crystal; symmetry; case; theory; result
Si7C; #12; +0.75% biaxial strain in the (001) plane; DFT (r2SCAN); cell volume per atom 17.5 Å³ per atom
NiCuAl4; #65; on the lattice of PtCuAl4; DFT (PBE); D(E) averaged from about 0.2 eV below to about 0.2 eV above E_F 0.359 states/eV per atom